Simulation summary

With DFT-PBEsol, we obtain for neutral antisite Nb on the Zr sublattice (Nb<sub>Zr</sub>) in ZrNbMoIr (F-43m, cubic) (32 atoms/cell) a density of states N(E) averaged over approximately E<sub>F</sub> ± 0.4 eV of 0.559 states/eV per atom.
With DFT (r2SCAN), we obtain for a slab cut parallel to the (11-20) plane of La<sub>2</sub>NiCuO<sub>6</sub> (about 11 Å thick, with sulfur in place of the outermost oxygen) a density of states N(E) averaged over approximately E<sub>F</sub> ± 0.2 eV of 0.249 states/eV per atom.
With r2SCAN+rVV10, we obtain for Ta6Mo5Co (Immm) a V/N of 16 Å³ per atom.
Calculations on a neutral Al vacancy defect (Vac<sub>Al</sub>) (next to 2 P and 2 Sb) in ordered AlP<sub>0.2</sub>Sb<sub>0.8</sub> (Imm2, orthorhombic) (70-atom supercell, referenced to the pure elements) with DFT (r2SCAN) yield a ΔE<sub>f</sub> of 3.1 eV.
Calculations on neutral antisite Cu on the Pt sublattice (Cu<sub>Pt</sub>) (site 3 of 3) in Ca<sub>2</sub>Pt<sub>4</sub>CuSi<sub>3</sub> (P-4m2, tetragonal) (30-atom supercell, referenced to the pure elements) with DFT-PBEsol yield a ΔE<sub>f</sub> of 1.3 eV.
Calculations on BSi<sub>2</sub>As (I-42d, tetragonal) with TASK yield an electron effective mass of 0.28 m₀.
With hybrid DFT (HSE06), we obtain for neutral O in an interstitial position (O<sub>i</sub>) in CrZnSF<sub>5</sub> (P1, triclinic) (32 atoms/cell) a maximum displacement of a host atom from its unrelaxed position of 0.495 Å.
With DFT-PBEsol, we obtain for the (001) surface of YMoN<sub>3</sub> (C2/c, monoclinic) (film thickness 5.8 Å) a valence band maximum below the vacuum level of 5.3 eV.
Calculations on Pt on the Au site (Pt<sub>Au</sub>) (site 2 of 2) in CsAuF<sub>4</sub> (C2/m, monoclinic) (1 out of 4) with WC yield a net spin magnetization integrated over the cell of 1 Bohr magnetons and a largest local spin magnetic moment μ<sub>spin</sub> of 0.621 Bohr magnetons.
Calculations on the (010) surface of Hf<sub>2</sub>Au<sub>8</sub>Zn (Immm, orthorhombic) (film thickness 9.8 Å) with hybrid DFT (HSE06) (remark: doubtful: it includes the strain energy of another functional's geometry) yield a surface energy per unit area of 1.3 J/m2.
With DFT-PBEsol, we obtain for Co on the Fe site (Co<sub>Fe</sub>) in FeRhNi<sub>6</sub> (P4/mmm, tetragonal) (1 out of 4) a substitutional energy of 0.3 eV.
With HSEsol, we obtain for Hg substituting for Au in Au2Cu (I4/mmm) (1 in 18) a density of states N(E) averaged over approximately E<sub>F</sub> ± 0.4 eV of 0.215 states/eV per atom.
Calculations on a neutral Ga vacancy defect (Vac<sub>Ga</sub>) (site 2 of 3) in Ca<sub>2</sub>Zn<sub>3</sub>Ga<sub>4</sub>Sn (P-4m2, tetragonal) (30 atoms/cell) with DFT (r2SCAN) yield a mean outward relaxation of the nearest neighbours around the defect of -0.077 Å and a maximum displacement of a host atom from its unrelaxed position of 0.123 Å.
Calculations on Y<sub>2</sub>Au<sub>3</sub>Si (Pmm2, orthorhombic) with PET-OMat-S (machine-learned potential) yield a V/N of 21 Å³ per atom.
With optB88-vdW, we obtain for ordered Sn<sub>0.5</sub>Ge<sub>0.5</sub>In<sub>2</sub>Te<sub>4</sub> (C2/m, monoclinic) a density of states N(E) averaged over approximately E<sub>F</sub> ± 0.4 eV of 0.292 states/eV per atom.
With DFT (LDA), we obtain for the (100) surface of RbCl<sub>3</sub> (P-1, triclinic) (film thickness 16.5 Å) an E<sub>vac</sub> − E<sub>CBM</sub> of 4.8 eV.
Calculations on Ti2TaMo6 (C2/m) with PET-MAD-S 1.6 (machine-learned potential) yield a K<sub>0</sub> of 169 GPa.
Calculations on a slab cut parallel to the (100) plane of CaZn<sub>2</sub>GaSi (~8 Å thick, indexed on the ordered crystal's axes, outermost Ca replaced by Sr) with DFT (r2SCAN) yield a theoretical band gap of 0.0 eV.
With DFT (r2SCAN), we obtain for the (100) surface of BaCuAlSi<sub>2</sub> (I-4m2, tetragonal) (film thickness 6.5 Å) a nearest-neighbor distance averaged over all atoms of 2.655 Å, a vertical distance between the film's topmost and bottommost nuclei of 4.837 Å and a shortest interatomic distance d<sub>min</sub> of 2.439 Å.
With DFT (r2SCAN), we obtain for Zn substituting for Ga in AgGaSe2 (P-4m2) (1 in 8) a lattice parameter along the a axis of 3.956 Å, a lattice constant c of 6.320 Å, an average distance from the dopant site to its 4 nearest neighbors of 2.462 Å and a relative change in volume per atom of -0.277 %.
Calculations on ordered Cs<sub>0.5</sub>Rb<sub>0.5</sub>PbBi (Imm2, orthorhombic) with DFT-PBEsol yield a K<sub>0</sub> of 12 GPa.
Calculations on a neutral Br vacancy defect (Vac<sub>Br</sub>) in antifluorite K<sub>2</sub>OsBr<sub>6</sub> (36-atom supercell, referenced to the pure elements) with DFT (r2SCAN) yield a ΔE<sub>f</sub> of 1.8 eV.
With hybrid DFT (HSE06), we obtain for the (010) surface of Co<sub>6</sub>Ga<sub>5</sub>Al (Cmmm, orthorhombic) (film thickness 12.0 Å) (remark: doubtful: it includes the strain energy of another functional's geometry) a surface energy per unit area of 1.7 J/m2.
Calculations on a sheet of TlHCl2 (P21/m) (1 layer) with SCAN+rVV10 yield a formation energy of -0.9 eV per atom.
With DFT (r2SCAN), we obtain for Co<sub>8</sub>PdPtNi<sub>4</sub> (Pm, monoclinic) a mean Pt–neighbor distance (12 nearest neighbors) of 2.604 Å and a mean Pd–neighbor distance (12 nearest neighbors) of 2.609 Å.
Calculations on PdPtCuAl (Fmmm, orthorhombic) with r2SCAN+SOC yield a theoretical band gap of 0.0 eV.
Calculations on the (11-20) surface of Sc<sub>4</sub>Pt<sub>3</sub>Ga (R-3m, rhombohedral) (film thickness 4.6 Å) with DFT-PBEsol yield a work function Φ of 3.6 eV.
Calculations on a neutral Mo-on-Al antisite (site 4 of 4) in NbMoAg2Al4 (Pmm2) (32-atom cell, from the pure elements) with DFT (r2SCAN) yield a ΔE<sub>f</sub> of 0.4 eV.
Calculations on the (100) surface of Ca<sub>3</sub>Ag<sub>2</sub> (P4/mbm, tetragonal) (film thickness 16.0 Å) with DFT (r2SCAN) yield a theoretical band gap of 0.0 eV.
With DFT-PBEsol, we obtain for Ni substituting for Pd in Mg5PdZn2 (Fmmm) (1 in 4) an average distance from the dopant site to its 10 nearest neighbors of 2.848 Å and a relative change in volume per atom of -0.578 %.
With DFT-PBEsol, we obtain for a neutral Si vacancy defect (Vac<sub>Si</sub>) (site 11 of 11) in Sn<sub>2</sub>GeSi<sub>11</sub> (Cm, monoclinic) (42-atom supercell, referenced to the pure elements) (remark: doubtful) a ΔE<sub>f</sub> of 2.9 eV.
Calculations on the (100) surface of ordered Hf<sub>0.2</sub>Ti<sub>0.8</sub>C (I4/m, tetragonal) (film thickness 10.3 Å) with hybrid DFT (HSE06) yield a work function Φ of 4.2 eV.